Crystal  Symmetry  System  Method  Remark  Result
Ta3V8W  #160  -  PBE  -  electronic density of states near the Fermi level (within about 0.4 eV) 0.823 states/eV per atom
TaV7N8  #42  -  PBEsol  -  electronic density of states near the Fermi level (within about 0.4 eV) 0.189 states/eV per atom
Zr3NbSe8  #25  -  GFN1-xTB (tight binding)  doubtful: it relaxed to a cell whose proportions differ from the given one's by over 8%  electronic density of states near the Fermi level (within about 0.4 eV) 0.674 states/eV per atom
ScB12  #225  -  LAK  -  electronic density of states near the Fermi level (within about 0.4 eV) 0.076 states/eV per atom
ZrNi6Si6  #191  -  revTPSS  -  electronic density of states near the Fermi level (within about 0.4 eV) 0.562 states/eV per atom
W3NbS4Te4  #6  ε_biax = +1.2% in the (010) plane  optB86b-vdW  -  electronic density of states near the Fermi level (within about 0.4 eV) 0.352 states/eV per atom
Fe2CrO4  #74  -  PBEsol  -  electronic density of states near the Fermi level (within about 0.4 eV) 0.621 states/eV per atom; degree of spin polarisation around E_F -15.16 %; largest local spin magnetic moment μ_spin 3.440 Bohr magnetons
Al5BN3P3  #8  under 12 GPa pressure  LDA  -  electronic density of states near the Fermi level (within about 0.4 eV) 0.147 states/eV per atom
W3ReS4Se4  P3m1  at 4 GPa  rSCAN  -  electronic density of states near the Fermi level (within about 0.4 eV) 0.216 states/eV per atom
Mg3Cu2O4Cl2  #139  -  r2SCAN  -  electronic density of states near the Fermi level (within about 0.4 eV) 0.137 states/eV per atom
CuCo2  #187  -  r2SCAN  -  electronic density of states near the Fermi level (within about 0.4 eV) 0.673 states/eV per atom; degree of spin polarisation around E_F -58.86 %; largest local spin magnetic moment μ_spin 1.862 Bohr magnetons
Cu3S4  Fd-3m  -  r2SCAN  -  electronic density of states near the Fermi level (within about 0.4 eV) 0.784 states/eV per atom
Ti3MoAl8  #44  uniaxial strain ∥ [100]: -1%  r2SCAN  -  electronic density of states near the Fermi level (within about 0.4 eV) 0.507 states/eV per atom
GeInGa3Te7  #156  at the lattice parameters of GeBiGa3Te7  rev-vdW-DF2  -  electronic density of states near the Fermi level (within about 0.4 eV) 0.418 states/eV per atom
Ni8GeSi3  #6  uniaxial strain ∥ [001]: -3.6%  PBEsol  -  electronic density of states near the Fermi level (within about 0.4 eV) 0.407 states/eV per atom
WMoN2  #12  uniaxial strain ∥ [010]: -1%  revPBE  doubtful: the average over energy may be far from the value at the Fermi level itself, and can even change the other way  electronic density of states near the Fermi level (within about 0.4 eV) 0.459 states/eV per atom
Ta6MnCoC8  #12  ε_biax = +1% in the (100) plane  PBEsol  -  electronic density of states near the Fermi level (within about 0.4 eV) 0.476 states/eV per atom; energy relative to the unstrained structure 3.319 meV/atom; ⟨σ_∥⟩ (tension positive) 5.374 GPa
CoAgNi  #156  uniaxial strain ∥ [0001]: -1.5%  r2SCAN  doubtful  electronic density of states near the Fermi level (within about 0.4 eV) 0.919 states/eV per atom; largest local spin magnetic moment μ_spin 1.961 Bohr magnetons
LaCuTa2O7  #119  -  PBEsol  doubtful  electronic density of states near the Fermi level (within about 0.4 eV) 0.147 states/eV per atom
VAl5  R-3c  +1% biaxial strain in the (0001) plane  PBEsol  -  electronic density of states near the Fermi level (within about 0.4 eV) 0.383 states/eV per atom
GdB12  #225  -  MS2  -  electronic density of states near the Fermi level (within about 0.4 eV) 0.078 states/eV per atom; degree of spin polarisation around E_F -10.59 %; largest local spin magnetic moment μ_spin 6.798 Bohr magnetons
Ti3MoSi2C6  #5  ε_biax = +1% in the (001) plane  LDA  -  electronic density of states near the Fermi level (within about 0.4 eV) 0.464 states/eV per atom
La2Ru6SiGe3  P-6m2  -  WC  -  electronic density of states near the Fermi level (within about 0.4 eV) 0.879 states/eV per atom
CoMoSi4  Cmme  -  r2SCAN  -  electronic density of states near the Fermi level (within about 0.4 eV) 0.431 states/eV per atom